{"compound": "Ba3RuO6", "space_group": "C2/m, No. 12", "method": "DFT (r2SCAN)", "average volume per atom [Å³ per atom]": 16.7}
{"compound": "Cd3SbCl3", "space_group": "Pm-3m, No. 221", "method": "DFT (r2SCAN)", "bulk modulus B [GPa]": 51}